2H-niobium(IV) selenide, neutral vacancy on the Se sublattice, 24 atoms per supercell by r2SCAN+D3(BJ) → average nearest-neighbor outward relaxation at the defect site 0.215 Å, maximum displacement of a host atom from its unrelaxed position 0.473 Å
Ge5Si in No. 156, neutral Ge-on-Si antisite, 24 atoms per supercell by PBEsol → average nearest-neighbor outward relaxation at the defect site 0.036 Å, maximum displacement of a host atom from its unrelaxed position 0.043 Å
B2 TiZn in No. 221, neutral vacancy on the Zn sublattice, 32 atoms per supercell by PBE → average nearest-neighbor outward relaxation at the defect site -0.128 Å, maximum displacement of a host atom from its unrelaxed position 0.128 Å
GaIn2P2As in P3m1, neutral In vacancy (next to 4 P), 24-atom cell by LDA → average nearest-neighbor outward relaxation at the defect site -0.282 Å, maximum displacement of a host atom from its unrelaxed position 0.325 Å
B2 ruthenium monoaluminide in No. 221, neutral vacancy on the Al sublattice, 32 atoms per supercell by r2SCAN → average nearest-neighbor outward relaxation at the defect site -0.075 Å, maximum displacement of a host atom from its unrelaxed position 0.075 Å
Zr4CN3 in Pm-3m, neutral N vacancy, 32-atom cell by PBEsol → average nearest-neighbor outward relaxation at the defect site 0.086 Å, maximum displacement of a host atom from its unrelaxed position 0.087 Å
Rb2SbCl6 in No. 225, neutral vacancy on the Cl sublattice, 36 atoms per supercell by r2SCAN → average nearest-neighbor outward relaxation at the defect site -0.250 Å, maximum displacement of a host atom from its unrelaxed position 0.326 Å
YGa2N3 in P3m1, neutral Ga vacancy (site 1 of 2), 24-atom cell by r2SCAN → average nearest-neighbor outward relaxation at the defect site 0.287 Å, maximum displacement of a host atom from its unrelaxed position 0.296 Å
Nb2WVO8 in No. 35, neutral vacancy on the O sublattice (site 1 of 4), 24 atoms per supercell by PBEsol (remark: not the ground state) → average nearest-neighbor outward relaxation at the defect site -0.054 Å, maximum displacement of a host atom from its unrelaxed position 0.111 Å
WNbS2Se2 in P3m1, neutral Se vacancy (next to 3 Nb), 24-atom cell by PBE+D3(BJ) → average nearest-neighbor outward relaxation at the defect site 0.129 Å, maximum displacement of a host atom from its unrelaxed position 0.297 Å
Si5C2Ge3 in C2, neutral Ge-on-Si antisite (site 2 of 3), 30-atom cell by PBE → average nearest-neighbor outward relaxation at the defect site 0.036 Å, maximum displacement of a host atom from its unrelaxed position 0.036 Å
In2GaAlO6 in No. 187, neutral vacancy on the In sublattice, 30 atoms per supercell by PBE → average nearest-neighbor outward relaxation at the defect site 0.247 Å, maximum displacement of a host atom from its unrelaxed position 0.262 Å
GeSi5N8 in No. 6, neutral vacancy on the N sublattice (site 2 of 8), 28 atoms per supercell by PBE → average nearest-neighbor outward relaxation at the defect site -0.094 Å, maximum displacement of a host atom from its unrelaxed position 0.436 Å
VTaC2 in No. 166, neutral vacancy on the Ta sublattice, 28 atoms per supercell by r2SCAN → average nearest-neighbor outward relaxation at the defect site 0.014 Å, maximum displacement of a host atom from its unrelaxed position 0.159 Å
Ag3Sb in No. 25, neutral vacancy on the Ag sublattice (site 1 of 3), 32 atoms per supercell by PBE → average nearest-neighbor outward relaxation at the defect site -0.015 Å, maximum displacement of a host atom from its unrelaxed position 0.217 Å
cubic perovskite potassium magnesium hydride, neutral vacancy on the Mg sublattice, 40 atoms per supercell by PBEsol → average nearest-neighbor outward relaxation at the defect site 0.125 Å, maximum displacement of a host atom from its unrelaxed position 0.125 Å
thenardite (Na2SO4) in Fddd, neutral S vacancy, 28-atom cell by PBE → average nearest-neighbor outward relaxation at the defect site -0.202 Å, maximum displacement of a host atom from its unrelaxed position 0.203 Å
HgZn2SeTe2 in No. 156, neutral Te-on-Hg antisite, 24 atoms per supercell by PBEsol → average nearest-neighbor outward relaxation at the defect site 0.114 Å, maximum displacement of a host atom from its unrelaxed position 0.706 Å
NbSSe in No. 156, neutral vacancy on the S sublattice (site 1 of 4), 36 atoms per supercell by PBE+D3(BJ) → average nearest-neighbor outward relaxation at the defect site 0.236 Å, maximum displacement of a host atom from its unrelaxed position 0.455 Å
Fe2CoNi5 in Pmmm, neutral Ni vacancy (site 4 of 4), 32-atom cell by PBE → average nearest-neighbor outward relaxation at the defect site -0.028 Å, maximum displacement of a host atom from its unrelaxed position 0.053 Å
CuPt-ordered InGaAs2 in No. 160, neutral In-on-Ga antisite, 28 atoms per supercell by r2SCAN → average nearest-neighbor outward relaxation at the defect site 0.139 Å, maximum displacement of a host atom from its unrelaxed position 0.139 Å
MgZnSi2O6 in No. 146, neutral vacancy on the Mg sublattice, 40 atoms per supercell by PBEsol → average nearest-neighbor outward relaxation at the defect site 0.065 Å, maximum displacement of a host atom from its unrelaxed position 0.236 Å
NbSiC2 in No. 160, neutral vacancy on the Si sublattice, 28 atoms per supercell by PBE → average nearest-neighbor outward relaxation at the defect site 0.368 Å, maximum displacement of a host atom from its unrelaxed position 0.411 Å
TiHf2NbO8 in No. 47, neutral vacancy on the Hf sublattice (site 1 of 2), 36 atoms per supercell by LDA → average nearest-neighbor outward relaxation at the defect site 0.180 Å, maximum displacement of a host atom from its unrelaxed position 0.236 Å